DFT results

## I4 Pd1 Rb2 [P4/mmm, tetragonal]
HSE06 with spin-orbit coupling results
minimum direct gap minus fundamental gap from HSE06 with spin-orbit coupling: 0.29 eV
HSE06 band gap reduction due to spin-orbit coupling: 0.06 eV

## As2 Cd2 Ra1 [I4/mmm, tetragonal]
HSE06 with spin-orbit coupling results
minimum direct gap minus fundamental gap from HSE06 with spin-orbit coupling: 0.00 eV
HSE06 band gap reduction due to spin-orbit coupling: 0.05 eV

## Mg1 S3 Sr2 [P-3m1, trigonal]
HSE06 with spin-orbit coupling results
minimum direct gap minus fundamental gap from HSE06 with spin-orbit coupling: 0.70 eV
HSE06 band gap reduction due to spin-orbit coupling: 0.01 eV

## Cl4 Fr2 Pd1 [I4/mmm, tetragonal]
HSE06 with spin-orbit coupling results
minimum direct gap minus fundamental gap from HSE06 with spin-orbit coupling: 0.00 eV
HSE06 band gap reduction due to spin-orbit coupling: 0.07 eV

## Br6 Ra1 Th1 [R-3, rhombohedral]
HSE06 with spin-orbit coupling results
minimum direct gap minus fundamental gap from HSE06 with spin-orbit coupling: 0.13 eV
HSE06 band gap reduction due to spin-orbit coupling: 0.13 eV

## Ag1 Bi1 Cs2 [Cmcm, orthorhombic]
HSE06 with spin-orbit coupling results
minimum direct gap minus fundamental gap from HSE06 with spin-orbit coupling: 0.23 eV
HSE06 band gap reduction due to spin-orbit coupling: 0.29 eV

## As1 Au2 Cs1 [Imma, orthorhombic]
HSE06 with spin-orbit coupling results
minimum direct gap minus fundamental gap from HSE06 with spin-orbit coupling: 0.15 eV
HSE06 band gap reduction due to spin-orbit coupling: -0.01 eV

## Au1 Br6 Cu1 Rb2 [I4/mmm, tetragonal]
HSE06 with spin-orbit coupling results
minimum direct gap minus fundamental gap from HSE06 with spin-orbit coupling: 0.07 eV
HSE06 band gap reduction due to spin-orbit coupling: -0.03 eV

## Co1 Nb1 Sn1 [F-43m, cubic]
HSE06 with spin-orbit coupling results
minimum direct gap minus fundamental gap from HSE06 with spin-orbit coupling: 0.12 eV
HSE06 band gap reduction due to spin-orbit coupling: 0.03 eV

## As1 Na1 Sr1 [P-62m, hexagonal]
HSE06 with spin-orbit coupling results
minimum direct gap minus fundamental gap from HSE06 with spin-orbit coupling: 0.00 eV
HSE06 band gap reduction due to spin-orbit coupling: 0.05 eV

## Bi2 Ge2 S2 Se2 Te1 [P-3m1, trigonal]
HSE06 with spin-orbit coupling results
minimum direct gap minus fundamental gap from HSE06 with spin-orbit coupling: 0.00 eV
HSE06 band gap reduction due to spin-orbit coupling: 0.62 eV

## FrTlLu2Se4 [P2/m]
HSE06 with spin-orbit coupling results
minimum direct gap minus fundamental gap from HSE06 with spin-orbit coupling: 0.56 eV
HSE06 band gap reduction due to spin-orbit coupling: 0.31 eV

## Cd1 O1 [Fm-3m, cubic]
HSE06 with spin-orbit coupling results
minimum direct gap minus fundamental gap from HSE06 with spin-orbit coupling: 1.36 eV
HSE06 band gap reduction due to spin-orbit coupling: 0.02 eV

## Ba1 S3 Ti1 [P63/mmc, hexagonal]
HSE06 with spin-orbit coupling results
minimum direct gap minus fundamental gap from HSE06 with spin-orbit coupling: 0.00 eV
HSE06 band gap reduction due to spin-orbit coupling: 0.00 eV

## TaTl3Po4 [I-43m]
HSE06 with spin-orbit coupling results
minimum direct gap minus fundamental gap from HSE06 with spin-orbit coupling: 0.11 eV
HSE06 band gap reduction due to spin-orbit coupling: 0.67 eV

## Ge1 I2 Sb1 [P-3m1, trigonal]
HSE06 with spin-orbit coupling results
minimum direct gap minus fundamental gap from HSE06 with spin-orbit coupling: 0.15 eV
HSE06 band gap reduction due to spin-orbit coupling: 0.06 eV

## NaBiHf2O6 [R3]
HSE06 with spin-orbit coupling results
minimum direct gap minus fundamental gap from HSE06 with spin-orbit coupling: 0.04 eV
HSE06 band gap reduction due to spin-orbit coupling: 0.37 eV

## Ag1 Cs1 Cu2 Te2 [P-1, triclinic]
HSE06 with spin-orbit coupling results
minimum direct gap minus fundamental gap from HSE06 with spin-orbit coupling: 0.00 eV
HSE06 band gap reduction due to spin-orbit coupling: 0.12 eV

## demicheleite-(I) (BiSI) [Pnma, orthorhombic]
HSE06 with spin-orbit coupling results
minimum direct gap minus fundamental gap from HSE06 with spin-orbit coupling: 0.08 eV
HSE06 band gap reduction due to spin-orbit coupling: 0.90 eV

## Ba1 Bi2 Cs2 Sr1 [Pmn21, orthorhombic]
HSE06 with spin-orbit coupling results
minimum direct gap minus fundamental gap from HSE06 with spin-orbit coupling: 0.00 eV
HSE06 band gap reduction due to spin-orbit coupling: 0.33 eV

## chalcopyrite CuAlSe2
HSE06 with spin-orbit coupling results
minimum direct gap minus fundamental gap from HSE06 with spin-orbit coupling: 0.00 eV
HSE06 band gap reduction due to spin-orbit coupling: 0.04 eV

## Bi1 Li1 Te2 [P3m1, trigonal]
HSE06 with spin-orbit coupling results
minimum direct gap minus fundamental gap from HSE06 with spin-orbit coupling: 0.13 eV
HSE06 band gap reduction due to spin-orbit coupling: 1.08 eV

## Bi1 Na1 Te2 [R-3m, rhombohedral]
HSE06 with spin-orbit coupling results
minimum direct gap minus fundamental gap from HSE06 with spin-orbit coupling: 0.09 eV
HSE06 band gap reduction due to spin-orbit coupling: 0.85 eV

## Hg1 K2 Sn1 [Cmcm, orthorhombic]
HSE06 with spin-orbit coupling results
minimum direct gap minus fundamental gap from HSE06 with spin-orbit coupling: 0.27 eV
HSE06 band gap reduction due to spin-orbit coupling: 0.00 eV